| formula | space group | functional | remark | energy of formation [eV/atom] | measured |
|---|---|---|---|---|---|
| InPd3Mg2 | R-3m | PBEsol | - | -0.49 | - |
| KSe8 | I-4m2 | LDA | doubtful: it includes the strain energy of another functional's geometry | -0.01 | - |
| Bi3YSe4F4 | P3m1 | HSE06+D3(BJ) | - | -1.76 | - |
| silver hexafluorophosphate (AgPF6) | Fm-3m | optB88-vdW | - | -2.15 | - |
| In2SeBr4 | I4/mmm | r²SCAN | - | -0.56 | - |
| Ba5Ca3Cd2 | P1 | vdW-DF3-opt1 | doubtful: it includes the strain energy of another functional's geometry | -0.11 | - |
| ZnPb2SSe2 | Imm2 | LDA | - | -0.47 | - |
| Mo6Ta2Zr | P-31m | PET-OMat-S (machine-learned potential) | - | -0.05 | - |
| AuLa2Sb | P4/mmm | HSE06 | doubtful: it includes the strain energy of another functional's geometry | -1.00 | - |
| ZrTiO4 | Pmc21 | SCAN | doubtful: it includes the strain energy of another functional's geometry | -3.46 | ZrTiO4 (Pbcn): formation enthalpy -2024.1 kJ/mol (298 K) |
| Sc2GeSe | P63/mmc | r²SCAN+SOC | - | -1.43 | - |
| Al2In4N3Sb3 | P3m1 | MACE-MPA-0 (machine-learned potential) | - | 0.12 | - |
| ZnCd3Te4 | Pm | PBEsol | - | -0.37 | - |
| Mg3NSb | Pm-3m | PBEsol | - | -0.69 | - |
| Ti7Sc | P-6m2 | LDA | - | 0.02 | - |
| SnLa2CaO | P4/mmm | WC | doubtful: it includes the strain energy of another functional's geometry | -1.66 | - |
| In2CdNi9 | P-3m1 | PBEsol | - | 0.00 | - |
| TiHfS4 | Pmn21 | PBEsol | - | -1.32 | - |
| GaAl3In3SbAs6 | Cm | PBEsol | - | -0.27 | - |
| Co2TbB2 | I4/mmm | PBEsol | not the ground state | -0.62 | - |
| AgZnLa2Ge2 | P-6m2 | MS-B86bl | doubtful: it includes the strain energy of another functional's geometry | -0.68 | - |
| Ca3Mg3Ga2 | P-62m | r²SCAN | - | -0.25 | - |
| LiZnH3 | R-3c | RPA@r²SCAN | - | -0.10 | - |
| Ru2NiAl3 | P4/mmm | MS-PBEl | - | -0.74 | - |
| SnHf5Se12 | F222 | HSE06 | - | -1.25 | - |
| HgBa2O3 | R-3m | PBEsol | - | -1.97 | - |
| Sr7BaSi16 | Pm | r²SCAN | - | -0.39 | - |
| TaHfN | Pmn21 | PBEsol | - | -1.21 | - |
| InBaN | P4/nmm | HSE06 | - | -0.33 | - |
| CuAg2Ca3 | Cmmm | LDA | - | -0.22 | - |
| In5Sr | P6/mmm | PBEsol | - | -0.26 | - |
| Ga3In2BP6 | Pmm2 | r²SCAN+SOC | - | -0.29 | - |